Computed values

Task: estimate the r2SCAN meta-GGA result for Sr2Rh2Ga3 in C2/m.
Answer: elastic constant (C46) 3.7 GPa

Task: estimate the r2SCAN meta-GGA result for SrCaGe2N4 in I-4.
Answer: electron mass (in the ab plane) 0.34 m_e and electron mass (along c) 0.30 m_e

Q: What does r2SCAN meta-GGA give for YPdGa in P-6m2?
A: The electrons per atom (filled shells, Y 4d) is 1.9, the band centre from the Fermi level (filled shells, Y 4d) is -2.43 eV, the electrons per atom (filled shells, Pd 4d) is 9.3, the band centre from the Fermi level (filled shells, Pd 4d) is -3.29 eV, the electrons per atom (filled shells, Ga 4s) is 1.2 and the band centre from the Fermi level (filled shells, Ga 4s) is -6.49 eV.

Task: estimate the r2SCAN+U+rVV10 shifted to the HSE06 gap result for Mn3GeBr8 in R-3m.
Answer: refractive index at long wavelengths 2.08, electronic permittivity 4.32, refractive index at 589 nm 2.15, birefringence at long wavelengths 0.072, birefringence at 589 nm 0.086 and Abbe number 19

Q: What does r2SCAN+U give for FeP2O7 in C2/m?
A: The distance to the next valence band of its spin is 0.03 eV.

Task: estimate the r2SCAN meta-GGA result for Sc4Zr in I4/m.
Answer: magnon bandwidth 327 meV

Q: What does r2SCAN+rVV10 give for SnO2Se2Cl8 in C2/c?
A: The mean Bader basin volume (Sn) is 11.8 Å³, the mean Bader basin volume (O) is 16.4 Å³, the mean Bader basin volume (Se) is 15.8 Å³ and the mean Bader basin volume (Cl) is 31.2 Å³.

Q: What does r2SCAN meta-GGA give for MgCdS2 in Pna21?
A: The shear modulus is 18.8 GPa, the Young's modulus is 51.0 GPa, the Poisson ratio is 0.36, the density is 3.48 g/cm³, the hydrostatic bulk modulus is 60.0 GPa and the universal anisotropy index is 0.11.

Task: estimate the r2SCAN meta-GGA result for SrTiTeO6 in P-31c.
Answer: electron mass (in the ab plane) 0.85 m_e and electron mass (along c) 27 m_e

Task: estimate the r2SCAN+rVV10 result for C14H19NO5S in P21.
Answer: electrons per atom (filled shells, N 2p) 4.0, band centre from the valence band top (filled shells, N 2p) -4.85 eV, electrons per atom (filled shells, S 3p) 1.3 and band centre from the valence band top (filled shells, S 3p) -7.04 eV

Task: estimate the r2SCAN meta-GGA result for NaSrB12 in Fm-3m.
Answer: energy of formation -0.31 eV/atom

Q: What does r2SCAN meta-GGA give for La3MgCo8 in P3m1?
A: The electrons per atom (filled shells, La 5d) is 2.8, the band centre from the Fermi level (filled shells, La 5d) is -2.50 eV, the electrons per atom (filled shells, La 4f) is 0.3, the band centre from the Fermi level (filled shells, La 4f) is -1.64 eV, the electrons per atom (filled shells, Co 3d) is 7.8 and the band centre from the Fermi level (filled shells, Co 3d) is -2.32 eV.